Simulation summary

Crystal	Space group	Case	Method	Electron band mass [m_0]	lab value
ZnSe (zinc selenide)	#160	(0001)-plane biaxial strain: +1.5%	r²SCAN	0.12	unstrained ZnSe (phase not stated): electron mass 0.16 m_e (4.2 K, photoluminescence)